single Ta adatom at a close-packed step of fcc Co(100); RPBE (remark: the adatom is metastable, as it's lower once it enters or rearranges the surface); energy change on moving from the terrace to the foot of the step -0.489 eV
individual Ir adatom at the Au(111) B-step with triangular microfacets; r²SCAN+rVV10 (remark: the adatom is metastable, as it's lower once it enters or rearranges the surface; functionals disagree on its spin); energy change on moving from the terrace to the foot of the step -1.152 eV
a single Al adatom at a close-packed step of V(110); r²SCAN+rVV10 (remark: the program warned about an electronic state); energy change on moving from the terrace to the foot of the step -0.560 eV
a single Pt adatom at an A step (with a square microfacet) of Mg(0001); r²SCAN+rVV10 (remark: the adatom is metastable, as it's lower once it enters or rearranges the surface); energy change on moving from the terrace to the foot of the step -1.199 eV